DFT results

Formula & Space group & System & Functional & Remark & Result \\
\hline
ordered LuIn$_{0.5}$Ga$_{0.5}$CO & P3m1 & - & r2SCAN & - & m$_e$* 0.29 m0 \\
Cu$_9$AuSn$_2$ & P4/mmm & - & r2SCAN & - & near-Fermi-level density of states (DOS, window half-width ≈ 0.4 eV) 0.282 states/eV per atom; Voigt–Reuss–Hill shear modulus 48.90 GPa; Hill Young's modulus E$_H$ 131.0 GPa; elastic tensor component C$_{11}$ 183.7 GPa; elastic tensor component C$_{12}$ 102.0 GPa; elastic tensor component C$_{13}$ 120.9 GPa \\
HfSnPtSe$_6$ & P3m1 & - & LDA & doubtful: it includes the strain energy of another functional's geometry & E$_f$ -0.67 eV per atom \\
TiMo$_3$ & Fm-3m & biaxially strained by +3% in the (111) plane & EAM (force field) & - & strain energy 32.70 meV/atom; mean in-plane stress σ$_∥$ (positive = tensile) 10.55 GPa \\
Ag$_2$HgSiSe$_2$Te$_2$ & Cm & Cm ordering, 50% unlike pairs & PET-MAD-S 1.6 (machine-learned potential) & - & energy relative to the Fmm2 ordering -0.670 meV/atom \\
MnCo$_2$InN & P4/mmm & - & LDA & doubtful & E$_{MCA}$ (positive: easy axis, negative: easy plane) -0.092 meV/atom; E$_{MCA}$/V (easy axis positive) -1.314 MJ/m³; orbital contribution to the magnetic moment of the most magnetic element 0.012 μB \\
Ti$_3$NbNi$_2$ & P4/mmm & - & PET-OMat-S (machine-learned potential) & - & elastic tensor component C$_{44}$ 49.52 GPa; Poisson's ratio ν$_H$ in the Hill approximation 0.416 \\
Nb2IrAl5 & C2/m & - & PBEsol & - & calculated VBM–CBM gap 0.00 eV \\
TaCuGa$_2$ & P4/mmm & - & PET-OMat-S (machine-learned potential) & without LO-TO splitting & top zone-centre optical mode 226 cm-1 \\
Ta$_5$W$_2$ & C2/m & biaxially strained by -0.5% in the (001) plane & HSE06 & - & near-Fermi-level density of states (DOS, window half-width ≈ 0.2 eV) 0.703 states/eV per atom; strain energy 1.055 meV/atom; mean in-plane stress σ$_∥$ (positive = tensile) -1.992 GPa \\
Al$_3$B$_4$N$_5$As$_2$ & Imm2 & - & PBEsol & - & near-Fermi-level density of states (DOS, window half-width ≈ 0.4 eV) 0.113 states/eV per atom \\
Ca$_2$TiO$_4$ & P4$_1$22 & under uniaxial strain of +0.5% in the [001] direction & r2SCAN & - & m$_e$* 1.44 m0 \\
InCu$_2$Sb & P4/mmm & - & LDA & - & lowest zone-center optical phonon frequency (negative if imaginary) -61.34 cm-1 \\
MnFe$_2$Ga & P4/mmm & - & HSE06 & doubtful & volume 13.9 Å³ per atom \\
Cu$_2$CoI$_4$ & Fmm2 & - & HSE06 & - & energy at which optical absorption first reaches 10 per micrometre 2.693 eV; optical reflectance for 589 nm light 17.84 %; refractive index n (λ = 589 nm) 2.463; imaginary refractive index (589 nm) 0.000; refractive index n (λ = 193 nm) 2.526; imaginary refractive index (193 nm) 0.767 \\
MoRu$_2$Ni & P4/mmm & - & PBEsol & - & near-Fermi-level density of states (DOS, window half-width ≈ 0.2 eV) 0.690 states/eV per atom; Fermi velocity averaged over the Fermi surface 4.486 10⁵ m/s; Voigt–Reuss–Hill shear modulus 157.5 GPa; Hill Young's modulus E$_H$ 403.1 GPa; elastic tensor component C$_{11}$ 469.4 GPa; elastic tensor component C$_{12}$ 194.8 GPa \\